Relaxed structures from a DFT study of the reaction N-H* + Cu(acac)2 → N-Cu(acac)* + Hacac (first ligand exchange) on β-Si3N4(0001) with 6.0 NH2 and 6.0 NH per nm²

They can include metastable forms and reference structures, such as a clean host or a free molecule. Learned potentials proposed many of the starting structures, and made any amorphous part.

A slab (C5CuH51N69O2Si45, net moment 1 μB), relaxed in r2SCAN+rVV10 with the first 60 atoms held:
173
Lattice="13.1581 0 0 -6.5791 11.3953 0 0 0 27.5" pbc="T T F"
H 10.907 0.976 6
H 6.859 1.361 6
H 1.971 1.461 6
H 4.328 4.775 6
H 0.28 5.159 6
H 8.55 5.26 6
H -2.251 8.573 6
H 6.859 8.958 6
H 1.971 9.058 6
H 4.546 1.866 6.36
H -0.657 2.727 6.36
H 9.269 3.005 6.359
H -2.033 5.664 6.36
H 5.922 6.525 6.36
H 2.689 6.803 6.359
H 4.546 9.463 6.36
H -0.657 10.323 6.36
H -3.89 10.602 6.359
N 8.772 0 7.197
Si 10.487 0.212 7.197
Si 7.731 1.379 7.197
Si 1.52 2.207 7.197
N -0.203 2.392 7.197
N 4.609 2.426 7.197
N 8.752 2.779 7.197
N 2.193 3.798 7.197
Si 3.908 4.011 7.197
Si 1.152 5.177 7.197
Si 8.099 6.006 7.197
N -1.97 6.225 7.197
N 6.376 6.191 7.197
N 2.173 6.577 7.197
N -4.386 7.597 7.197
Si -2.672 7.809 7.197
Si 7.731 8.975 7.197
Si 1.52 9.804 7.197
N -0.203 9.989 7.197
N 4.609 10.023 7.197
N -4.406 10.375 7.197
N 4.386 0 8.649
N 10.985 1.02 8.649
N 1.97 1.372 8.649
N 6.783 1.406 8.649
Si 5.059 1.591 8.649
Si -1.152 2.42 8.649
Si 9.251 3.586 8.649
N -2.193 3.799 8.649
N 4.406 4.818 8.649
N 0.203 5.205 8.649
N 8.549 5.171 8.649
Si -1.52 5.389 8.649
Si 5.427 6.218 8.649
Si 2.672 7.384 8.649
N 4.386 7.597 8.649
N -2.173 8.617 8.649
N 1.97 8.969 8.649
N 6.782 9.003 8.649
Si 5.059 9.188 8.649
Si -1.152 10.017 8.649
Si -3.908 11.183 8.649
N 8.771 0.003 10.123
Si 10.494 0.206 10.102
Si 7.74 1.394 10.102
Si 1.507 2.206 10.102
N -0.215 2.4 10.09
N 4.614 2.406 10.096
N 8.754 2.802 10.099
N 2.191 3.797 10.128
Si 3.913 3.996 10.105
Si 1.157 5.185 10.101
Si 8.087 6.007 10.104
N -1.96 6.216 10.095
N 6.361 6.188 10.098
N 2.182 6.585 10.092
N -4.385 7.598 10.135
Si -2.664 7.8 10.104
Si 7.735 8.986 10.098
Si 1.509 9.81 10.091
N -0.219 9.979 10.101
N 4.613 10.014 10.087
N -4.397 10.387 10.099
N 10.973 1.035 11.539
Si -1.164 2.42 11.548
Si 2.676 7.398 11.541
N 1.973 8.973 11.534
N 6.782 8.999 11.54
N 1.959 1.374 11.555
N 6.797 1.409 11.554
Si 5.078 1.57 11.551
Si 9.247 3.608 11.563
N 4.403 4.797 11.561
N 0.216 5.236 11.559
N 8.532 5.187 11.565
Si -1.506 5.398 11.561
Si 5.409 6.201 11.553
N -2.174 8.597 11.569
Si 5.055 9.213 11.571
Si -1.145 9.988 11.577
Si -3.912 11.193 11.565
N -2.192 3.813 11.652
N 4.388 7.597 11.653
N -2.186 11.373 11.671
N -0.146 2.436 12.922
N 4.574 2.432 12.927
N 6.418 6.212 12.935
N -2.032 6.26 12.946
N 2.174 6.535 12.939
N 4.574 10.076 12.926
Si 10.51 0.23 13.015
Si 7.728 1.373 13.019
Si 1.546 2.218 13.016
N 8.746 2.745 12.95
Si 3.909 3.994 13.034
Si 1.147 5.161 13.017
Si 8.107 6.005 13.033
Si -2.701 7.83 13.031
Si 7.693 8.956 12.991
Si 1.602 9.832 12.978
N -0.111 9.976 12.962
N -4.441 10.324 12.952
N 8.789 0.022 13.164
N 2.199 3.81 13.161
N 8.743 7.606 13.213
H 4.185 1.806 13.63
H 9.517 2.653 13.616
H -0.488 3.105 13.61
H -2.431 5.617 13.628
H 2.907 6.552 13.638
H -3.681 10.262 13.63
H -0.433 10.681 13.628
H 5.964 6.641 13.734
N 10.923 1.173 14.408
N 6.732 1.271 14.43
N 2.114 1.411 14.427
N 0.157 5.099 14.429
N 8.65 5.188 14.448
N -2.267 8.745 14.43
Cu 4.408 8.914 14.42
N 2.27 8.984 14.391
N 6.612 9.04 14.416
H 11.904 1.415 14.466
N 4.468 4.621 14.53
H 1.878 8.061 14.547
H 1.829 0.466 14.625
H 6.057 2.006 14.59
H 8.414 4.217 14.588
H 5.477 4.707 14.563
H -0.508 5.842 14.579
H -1.29 8.964 14.563
H 6.483 10.018 14.67
H 4.085 5.458 14.949
H 7.013 8.571 15.224
H 2.168 9.542 15.235
H 10.654 0.687 15.259
H 7.252 1.066 15.272
H 2.207 1.977 15.257
H 0.639 4.843 15.279
H 8.679 5.717 15.306
H -2.705 8.448 15.29
O 4.452 7.415 15.665
O 4.283 10.213 16.253
H 6.173 5.629 16.7
C 5.011 7.416 16.818
H 4.554 5.382 17.305
C 5.405 6.063 17.347
C 4.886 9.868 17.297
C 5.285 8.542 17.595
H 12.379 0.326 17.814
C 5.196 10.952 18.301
H 5.785 6.114 18.366
H 5.781 8.373 18.541
H 10.843 0.036 18.606
H 5.72 10.586 19.183

A slab (C5CuH51N69O2Si45, net moment 1 μB), relaxed in r2SCAN+rVV10 with the first 60 atoms held:
173
Lattice="13.1581 0 0 -6.5791 11.3953 0 0 0 27.5" pbc="T T F"
H 10.907 0.976 6
H 6.859 1.361 6
H 1.971 1.461 6
H 4.328 4.775 6
H 0.28 5.159 6
H 8.55 5.26 6
H -2.251 8.573 6
H 6.859 8.958 6
H 1.971 9.058 6
H 4.546 1.866 6.36
H -0.657 2.727 6.36
H 9.269 3.005 6.359
H -2.033 5.664 6.36
H 5.922 6.525 6.36
H 2.689 6.803 6.359
H 4.546 9.463 6.36
H -0.657 10.323 6.36
H -3.89 10.602 6.359
N 8.772 0 7.197
Si 10.487 0.212 7.197
Si 7.731 1.379 7.197
Si 1.52 2.207 7.197
N -0.203 2.392 7.197
N 4.609 2.426 7.197
N 8.752 2.779 7.197
N 2.193 3.798 7.197
Si 3.908 4.011 7.197
Si 1.152 5.177 7.197
Si 8.099 6.006 7.197
N -1.97 6.225 7.197
N 6.376 6.191 7.197
N 2.173 6.577 7.197
N -4.386 7.597 7.197
Si -2.672 7.809 7.197
Si 7.731 8.975 7.197
Si 1.52 9.804 7.197
N -0.203 9.989 7.197
N 4.609 10.023 7.197
N -4.406 10.375 7.197
N 4.386 0 8.649
N 10.985 1.02 8.649
N 1.97 1.372 8.649
N 6.783 1.406 8.649
Si 5.059 1.591 8.649
Si -1.152 2.42 8.649
Si 9.251 3.586 8.649
N -2.193 3.799 8.649
N 4.406 4.818 8.649
N 0.203 5.205 8.649
N 8.549 5.171 8.649
Si -1.52 5.389 8.649
Si 5.427 6.218 8.649
Si 2.672 7.384 8.649
N 4.386 7.597 8.649
N -2.173 8.617 8.649
N 1.97 8.969 8.649
N 6.782 9.003 8.649
Si 5.059 9.188 8.649
Si -1.152 10.017 8.649
Si -3.908 11.183 8.649
N 8.771 0.003 10.123
Si 10.493 0.206 10.102
Si 7.74 1.394 10.102
Si 1.507 2.206 10.102
N -0.215 2.4 10.091
N 4.614 2.406 10.096
N 8.754 2.802 10.099
N 2.192 3.797 10.128
Si 3.913 3.996 10.105
Si 1.157 5.185 10.101
Si 8.086 6.007 10.104
N -1.96 6.217 10.095
N 6.361 6.188 10.098
N 2.182 6.585 10.092
N -4.385 7.598 10.135
Si -2.664 7.8 10.104
Si 7.736 8.986 10.097
Si 1.509 9.81 10.091
N -0.219 9.98 10.101
N 4.613 10.013 10.087
N -4.397 10.387 10.099
N 10.972 1.035 11.539
Si -1.164 2.42 11.548
Si 2.676 7.398 11.541
N 1.973 8.973 11.534
N 6.782 8.999 11.54
N 1.959 1.374 11.555
N 6.797 1.409 11.554
Si 5.078 1.57 11.551
Si 9.247 3.608 11.563
N 4.403 4.796 11.561
N 0.216 5.236 11.559
N 8.533 5.187 11.565
Si -1.506 5.398 11.561
Si 5.409 6.201 11.553
N -2.174 8.597 11.569
Si 5.055 9.213 11.571
Si -1.145 9.988 11.577
Si -3.912 11.193 11.565
N -2.192 3.813 11.652
N 4.388 7.597 11.653
N -2.186 11.373 11.671
N -0.146 2.435 12.922
N 4.573 2.431 12.927
N 6.418 6.212 12.936
N -2.032 6.26 12.946
N 2.173 6.535 12.939
N 4.574 10.076 12.926
Si 10.51 0.23 13.015
Si 7.727 1.373 13.019
Si 1.546 2.218 13.015
N 8.746 2.745 12.95
Si 3.909 3.994 13.034
Si 1.147 5.16 13.017
Si 8.107 6.004 13.033
Si -2.701 7.83 13.031
Si 7.693 8.956 12.991
Si 1.602 9.832 12.977
N -0.111 9.976 12.962
N -4.44 10.323 12.952
N 8.789 0.022 13.164
N 2.199 3.81 13.16
N 8.743 7.606 13.213
H 4.183 1.806 13.629
H 9.517 2.653 13.616
H -0.488 3.105 13.61
H -2.431 5.617 13.628
H 2.906 6.553 13.639
H -3.681 10.261 13.631
H -0.433 10.681 13.628
H 5.964 6.639 13.734
N 10.922 1.173 14.408
N 6.731 1.272 14.43
N 2.114 1.411 14.427
N 0.158 5.099 14.429
N 8.65 5.187 14.448
N -2.267 8.745 14.43
Cu 4.407 8.915 14.42
N 2.27 8.984 14.391
N 6.61 9.042 14.416
H 11.903 1.416 14.467
N 4.469 4.619 14.53
H 1.877 8.061 14.548
H 1.828 0.466 14.626
H 6.054 2.004 14.588
H 8.414 4.217 14.587
H 5.478 4.701 14.563
H -0.509 5.842 14.579
H -1.29 8.964 14.562
H 6.481 10.021 14.665
H 4.09 5.46 14.945
H 7.013 8.578 15.227
H 2.166 9.542 15.234
H 10.651 0.688 15.259
H 7.252 1.069 15.273
H 2.206 1.978 15.257
H 0.64 4.843 15.279
H 8.679 5.716 15.306
H -2.703 8.447 15.291
O 4.458 7.413 15.659
O 4.274 10.21 16.253
H 6.195 5.642 16.698
C 5.011 7.414 16.814
H 4.572 5.37 17.281
C 5.414 6.061 17.339
C 4.863 9.862 17.304
C 5.272 8.538 17.598
H 12.2 0.387 17.84
C 5.132 10.938 18.329
H 5.781 6.109 18.362
H 5.76 8.368 18.548
H 4.177 11.304 18.714
H 5.74 10.593 19.164

A slab (C5CuH51N69O2Si45, net moment 1 μB), relaxed in r2SCAN+rVV10 with the first 60 atoms held:
173
Lattice="13.1581 0 0 -6.5791 11.3953 0 0 0 27.5" pbc="T T F"
H 10.907 0.976 6
H 6.859 1.361 6
H 1.971 1.461 6
H 4.328 4.775 6
H 0.28 5.159 6
H 8.55 5.26 6
H -2.251 8.573 6
H 6.859 8.958 6
H 1.971 9.058 6
H 4.546 1.866 6.36
H -0.657 2.727 6.36
H 9.269 3.005 6.359
H -2.033 5.664 6.36
H 5.922 6.525 6.36
H 2.689 6.803 6.359
H 4.546 9.463 6.36
H -0.657 10.323 6.36
H -3.89 10.602 6.359
N 8.772 0 7.197
Si 10.487 0.212 7.197
Si 7.731 1.379 7.197
Si 1.52 2.207 7.197
N -0.203 2.392 7.197
N 4.609 2.426 7.197
N 8.752 2.779 7.197
N 2.193 3.798 7.197
Si 3.908 4.011 7.197
Si 1.152 5.177 7.197
Si 8.099 6.006 7.197
N -1.97 6.225 7.197
N 6.376 6.191 7.197
N 2.173 6.577 7.197
N -4.386 7.597 7.197
Si -2.672 7.809 7.197
Si 7.731 8.975 7.197
Si 1.52 9.804 7.197
N -0.203 9.989 7.197
N 4.609 10.023 7.197
N -4.406 10.375 7.197
N 4.386 0 8.649
N 10.985 1.02 8.649
N 1.97 1.372 8.649
N 6.783 1.406 8.649
Si 5.059 1.591 8.649
Si -1.152 2.42 8.649
Si 9.251 3.586 8.649
N -2.193 3.799 8.649
N 4.406 4.818 8.649
N 0.203 5.205 8.649
N 8.549 5.171 8.649
Si -1.52 5.389 8.649
Si 5.427 6.218 8.649
Si 2.672 7.384 8.649
N 4.386 7.597 8.649
N -2.173 8.617 8.649
N 1.97 8.969 8.649
N 6.782 9.003 8.649
Si 5.059 9.188 8.649
Si -1.152 10.017 8.649
Si -3.908 11.183 8.649
N 8.774 0.003 10.123
Si 10.493 0.203 10.103
Si 7.739 1.391 10.101
Si 1.505 2.209 10.101
N -0.221 2.391 10.096
N 4.62 2.415 10.093
N 8.761 2.794 10.096
N 2.193 3.798 10.124
Si 3.914 4 10.106
Si 1.159 5.185 10.101
Si 8.083 6.005 10.103
N -1.961 6.21 10.096
N 6.358 6.189 10.098
N 2.181 6.589 10.097
N -4.385 7.595 10.131
Si -2.664 7.796 10.101
Si 7.741 8.986 10.1
Si 1.508 9.81 10.098
N -0.218 9.988 10.093
N 4.618 10.011 10.096
N -4.399 10.39 10.094
N 1.96 8.982 11.55
Si 5.081 9.178 11.548
Si -1.169 10.01 11.549
N 4.385 0.004 11.64
N 10.989 1 11.561
N 1.951 1.381 11.555
N 6.799 1.413 11.554
Si 5.079 1.59 11.552
Si -1.162 2.406 11.56
Si 9.246 3.6 11.561
N 4.403 4.799 11.563
N 0.217 5.208 11.554
N 8.53 5.175 11.559
Si -1.501 5.384 11.557
Si 5.411 6.197 11.562
Si 2.667 7.406 11.551
N -2.168 8.6 11.555
N 6.799 9.011 11.555
Si -3.912 11.206 11.553
N -2.193 3.798 11.655
N 4.387 7.596 11.655
N -0.156 2.41 12.943
N 4.578 2.455 12.93
N 8.75 2.72 12.941
N 6.426 6.224 12.942
N -2.008 6.256 12.939
N 2.147 6.535 12.928
N -0.169 10.026 12.934
N 4.574 10.052 12.929
N -4.404 10.33 12.932
Si 10.475 0.226 13.026
Si 7.723 1.355 13.022
Si 1.542 2.211 13.024
Si 3.898 4.016 13.044
Si 1.141 5.158 13.021
Si 8.12 6.011 13.02
Si -2.677 7.829 13.02
Si 7.733 8.966 13.014
Si 1.522 9.804 13.012
N 2.19 3.804 13.171
N -4.382 7.599 13.188
N 2.196 11.383 13.167
H 4.214 1.826 13.642
H 9.497 2.684 13.633
H -0.501 3.077 13.632
H -2.423 5.62 13.619
H 6.072 6.883 13.634
H -3.656 10.299 13.624
H -0.493 10.724 13.604
H 2.695 6.769 13.745
H 4.339 9.411 13.68
N 10.917 1.098 14.448
N 6.732 1.271 14.432
N 2.108 1.393 14.431
N 0.158 5.101 14.438
N 8.686 5.179 14.425
N -2.249 8.734 14.428
N 6.746 8.929 14.439
N 4.439 4.692 14.528
H 5.41 4.978 14.507
N 1.844 8.926 14.476
H 1.794 0.456 14.626
H 11.898 1.312 14.562
H 6.095 2.03 14.627
H 8.38 4.233 14.594
H -0.518 5.835 14.588
H 1.109 8.239 14.63
H -1.285 9 14.563
H 6.167 9.741 14.607
H 3.909 5.422 14.985
H 10.521 0.719 15.3
H 7.216 0.963 15.264
H 2.199 1.958 15.263
H 0.641 4.846 15.287
H 8.744 5.722 15.273
H -2.682 8.43 15.288
H 7.266 8.701 15.276
Cu 3.131 8.984 15.713
H 6.642 6.218 16.145
O 4.282 7.527 16.15
O 3.905 10.206 16.926
C 5.26 7.601 16.959
C 6.09 6.358 17.08
H 5.442 5.487 17.187
C 4.946 9.971 17.623
H 12.353 0.528 17.701
C 5.615 8.744 17.689
H 6.795 6.408 17.907
H 6.477 8.677 18.338
C 5.463 11.145 18.403
H 11.235 0.169 19.006
H 6.304 10.885 19.042

A slab (C5CuH51N69O2Si45, net moment 1 μB), relaxed in r2SCAN+rVV10 with the first 60 atoms held:
173
Lattice="13.1581 0 0 -6.5791 11.3953 0 0 0 27.5" pbc="T T F"
H 10.907 0.976 6
H 6.859 1.361 6
H 1.971 1.461 6
H 4.328 4.775 6
H 0.28 5.159 6
H 8.55 5.26 6
H -2.251 8.573 6
H 6.859 8.958 6
H 1.971 9.058 6
H 4.546 1.866 6.36
H -0.657 2.727 6.36
H 9.268 3.005 6.359
H -2.033 5.664 6.36
H 5.922 6.525 6.36
H 2.69 6.803 6.359
H 4.546 9.463 6.36
H -0.657 10.323 6.36
H -3.89 10.602 6.359
N 8.772 0 7.197
Si 10.487 0.212 7.197
Si 7.731 1.378 7.197
Si 1.52 2.207 7.197
N -0.203 2.392 7.197
N 4.609 2.426 7.197
N 8.752 2.779 7.197
N 2.193 3.798 7.197
Si 3.908 4.011 7.197
Si 1.152 5.177 7.197
Si 8.099 6.006 7.197
N -1.97 6.225 7.197
N 6.376 6.19 7.197
N 2.173 6.577 7.197
N -4.386 7.597 7.197
Si -2.672 7.809 7.197
Si 7.731 8.975 7.197
Si 1.52 9.804 7.197
N -0.203 9.989 7.197
N 4.609 10.023 7.197
N -4.406 10.375 7.197
N 4.386 0 8.649
N 10.985 1.02 8.649
N 1.97 1.372 8.649
N 6.782 1.406 8.649
Si 5.059 1.591 8.649
Si -1.152 2.42 8.649
Si 9.251 3.586 8.649
N -2.193 3.798 8.649
N 4.406 4.818 8.649
N 0.203 5.205 8.649
N 8.549 5.171 8.649
Si -1.52 5.39 8.649
Si 5.427 6.218 8.649
Si 2.672 7.384 8.649
N 4.386 7.597 8.649
N -2.173 8.617 8.649
N 1.97 8.969 8.649
N 6.782 9.003 8.649
Si 5.059 9.188 8.649
Si -1.152 10.017 8.649
Si -3.908 11.183 8.649
N 8.775 0 10.123
Si 10.495 0.197 10.102
Si 7.741 1.385 10.091
Si 1.504 2.21 10.105
N -0.223 2.398 10.096
N 4.612 2.414 10.093
N 8.752 2.797 10.102
N 2.192 3.801 10.128
Si 3.912 4.002 10.101
Si 1.157 5.189 10.102
Si 8.087 6.004 10.105
N -1.964 6.212 10.099
N 6.363 6.186 10.095
N 2.186 6.583 10.091
N -4.386 7.595 10.135
Si -2.665 7.801 10.098
Si 7.738 8.985 10.104
Si 1.51 9.802 10.102
N -0.213 9.991 10.087
N 4.628 10.01 10.099
N -4.401 10.389 10.098
N 6.784 1.401 11.534
Si 5.068 1.58 11.542
Si 2.677 7.395 11.548
N -2.177 8.62 11.54
N 1.989 8.972 11.539
N 10.98 1.007 11.555
N 1.953 1.386 11.561
Si -1.179 2.415 11.552
Si 9.222 3.594 11.577
N 4.426 4.792 11.559
N 0.21 5.213 11.556
N 8.532 5.181 11.57
Si -1.509 5.389 11.566
Si 5.427 6.202 11.561
N 6.804 9.009 11.565
Si 5.08 9.18 11.564
Si -1.128 10.008 11.572
Si -3.913 11.207 11.553
N 4.385 -0.001 11.654
N 10.942 3.804 11.672
N 4.398 7.589 11.652
N -0.181 2.421 12.927
N 4.574 2.448 12.94
N 6.436 6.226 12.946
N 2.182 6.505 12.922
N -0.14 9.992 12.927
N -4.409 10.328 12.935
Si 10.484 0.218 13.019
Si 7.714 1.293 12.978
Si 1.504 2.214 13.034
N 8.694 2.705 12.962
Si 3.896 4.023 13.018
Si 1.148 5.149 13.015
Si 8.131 6.021 13.032
N -1.997 6.282 12.953
Si -2.67 7.853 12.991
Si 7.725 8.969 13.033
Si 1.523 9.775 13.016
N 4.584 10.046 12.951
N 2.2 3.788 13.16
N -4.364 7.618 13.213
N 2.204 11.37 13.164
H 4.228 1.805 13.643
H 9.466 2.631 13.628
H -0.526 3.075 13.628
H -2.431 5.654 13.631
H 2.933 6.467 13.61
H 6.079 6.892 13.629
H 4.118 9.424 13.616
H -3.817 10.512 13.736
N 6.647 1.136 14.393
N 10.894 1.133 14.429
N 4.336 4.911 14.43
N 0.164 5.059 14.427
N 8.707 5.188 14.431
N -2.057 8.748 14.417
N 2.135 8.946 14.408
N 6.747 8.908 14.449
Cu -1.064 10.714 14.422
N 1.764 1.416 14.529
H 1.854 7.976 14.466
H 1.319 0.507 14.563
H 11.867 1.356 14.584
H 6.045 1.936 14.554
H 8.408 4.233 14.563
H 5.313 5.115 14.582
H -0.51 5.78 14.624
H 6.024 9.598 14.589
H -1.151 8.365 14.677
H 2.683 1.31 14.941
H 7.185 0.945 15.234
H -2.669 8.641 15.223
H 10.463 0.783 15.274
H 3.872 4.623 15.279
H 0.61 4.698 15.257
H 8.668 5.715 15.291
H 7.19 8.616 15.306
H 1.849 9.422 15.259
O 4.193 0.04 15.661
O 0.115 10.161 16.251
H -4.79 10.871 16.729
C -2.659 10.973 16.824
H 2.4 1.011 17.291
C -0.482 9.84 17.307
C -4.022 11.329 17.358
C -1.824 10.178 17.609
H 0.688 8.143 17.844
C 0.303 9.046 18.324
H -4.16 11 18.386
H 1.169 9.63 18.64
H -2.215 9.854 18.564
H -0.283 8.771 19.199

A slab (C5CuH51N69O2Si45, net moment 1 μB), relaxed in r2SCAN+rVV10 with the first 60 atoms held:
173
Lattice="13.1581 0 0 -6.5791 11.3953 0 0 0 27.5" pbc="T T F"
H 10.907 0.976 6
H 6.859 1.361 6
H 1.971 1.461 6
H 4.328 4.775 6
H 0.28 5.159 6
H 8.55 5.26 6
H -2.251 8.573 6
H 6.859 8.958 6
H 1.971 9.058 6
H 4.546 1.866 6.36
H -0.657 2.727 6.36
H 9.268 3.005 6.359
H -2.033 5.664 6.36
H 5.922 6.525 6.36
H 2.69 6.803 6.359
H 4.546 9.463 6.36
H -0.657 10.323 6.36
H -3.89 10.602 6.359
N 8.772 0 7.197
Si 10.487 0.212 7.197
Si 7.731 1.378 7.197
Si 1.52 2.207 7.197
N -0.203 2.392 7.197
N 4.609 2.426 7.197
N 8.752 2.779 7.197
N 2.193 3.798 7.197
Si 3.908 4.011 7.197
Si 1.152 5.177 7.197
Si 8.099 6.006 7.197
N -1.97 6.225 7.197
N 6.376 6.19 7.197
N 2.173 6.577 7.197
N -4.386 7.597 7.197
Si -2.672 7.809 7.197
Si 7.731 8.975 7.197
Si 1.52 9.804 7.197
N -0.203 9.989 7.197
N 4.609 10.023 7.197
N -4.406 10.375 7.197
N 4.386 0 8.649
N 10.985 1.02 8.649
N 1.97 1.372 8.649
N 6.782 1.406 8.649
Si 5.059 1.591 8.649
Si -1.152 2.42 8.649
Si 9.251 3.586 8.649
N -2.193 3.798 8.649
N 4.406 4.818 8.649
N 0.203 5.205 8.649
N 8.549 5.171 8.649
Si -1.52 5.39 8.649
Si 5.427 6.218 8.649
Si 2.672 7.384 8.649
N 4.386 7.597 8.649
N -2.173 8.617 8.649
N 1.97 8.969 8.649
N 6.782 9.003 8.649
Si 5.059 9.188 8.649
Si -1.152 10.017 8.649
Si -3.908 11.183 8.649
Si 10.491 0.201 10.101
Si 7.738 1.387 10.104
Si 1.504 2.21 10.102
N -0.221 2.396 10.098
N 4.619 2.414 10.097
N 8.76 2.792 10.096
N 2.19 3.8 10.129
Si 3.912 3.996 10.099
Si 1.156 5.19 10.103
Si 8.087 6.005 10.103
N -1.958 6.218 10.1
N 6.361 6.185 10.093
N 2.185 6.586 10.094
N -4.386 7.595 10.117
Si -2.668 7.804 10.098
Si 7.736 8.98 10.098
Si 1.504 9.805 10.09
N -0.222 9.985 10.107
N 4.622 10.012 10.096
N -4.406 10.388 10.097
N 2.194 11.393 10.119
Si 2.684 7.397 11.545
N 2.008 8.979 11.528
N 6.792 8.986 11.548
Si 5.079 9.18 11.55
Si -3.91 11.203 11.548
N 4.38 0.003 11.638
N 10.986 1.005 11.554
N 1.958 1.388 11.559
N 6.798 1.396 11.557
Si 5.082 1.578 11.554
Si -1.172 2.412 11.559
Si 9.237 3.606 11.56
N 4.403 4.799 11.554
N 0.216 5.231 11.564
N 8.529 5.18 11.555
Si -1.507 5.395 11.566
Si 5.422 6.196 11.554
N -2.201 8.62 11.553
Si -1.152 10.007 11.602
N -2.197 3.807 11.662
N 4.398 7.59 11.655
N -0.166 2.411 12.945
N 4.566 2.45 12.935
N 8.723 2.736 12.932
N 6.41 6.18 12.943
N 2.203 6.526 12.949
Si 1.506 9.848 12.935
N 4.589 10.067 12.932
N -4.45 10.335 12.922
Si 10.474 0.236 13.021
Si 7.717 1.364 13.043
Si 1.528 2.221 13.013
Si 3.903 4.018 13.015
Si 1.145 5.168 13.026
Si 8.105 5.983 13.04
N -2.012 6.276 12.955
Si -2.729 7.824 12.981
Si 7.706 8.954 13.018
N -0.167 9.971 12.972
N 8.742 7.587 13.142
N 2.197 11.393 13.143
N 2.196 3.803 13.18
H -0.503 3.091 13.627
H -2.412 5.643 13.646
H 3.011 6.377 13.559
H 6.051 6.818 13.649
H 4.25 1.814 13.66
H 9.434 2.759 13.657
H 4.385 9.445 13.705
H -4.12 10.769 13.773
H 2.014 7.955 14.313
N 10.878 1.102 14.448
N 4.328 4.922 14.431
N 0.142 5.094 14.423
N 1.749 8.931 14.434
N 2.024 1.377 14.463
N 6.884 1.439 14.543
N 8.627 5.202 14.458
N -2.201 8.649 14.455
N 6.754 8.909 14.458
H 6.225 2.202 14.623
H 5.308 5.093 14.604
H -0.538 5.826 14.575
Cu -0.279 8.917 14.608
H -2.645 9.553 14.575
H 11.822 1.375 14.664
H 8.355 4.263 14.69
H 6.197 9.713 14.706
H 6.423 0.579 14.812
H 1.375 0.673 14.791
H 2.21 2.015 15.227
H 9.079 5.708 15.214
H 2.232 9.373 15.205
H 10.286 0.992 15.256
H 3.853 4.628 15.273
H 0.611 4.877 15.292
H -2.411 8.055 15.276
H 7.228 8.52 15.262
O -2.646 6.56 16.266
O -0.37 8.288 16.444
H 10.657 3.86 16.503
H 2.192 7.231 16.707
C -1.933 5.846 17.005
C 0.099 7.313 17.119
C -2.49 4.494 17.396
C -0.626 6.172 17.46
C 1.539 7.416 17.566
H 9.633 4.606 17.722
H 1.742 8.429 17.918
H -0.133 5.445 18.094
H -1.911 3.996 18.172
H 1.791 6.698 18.345
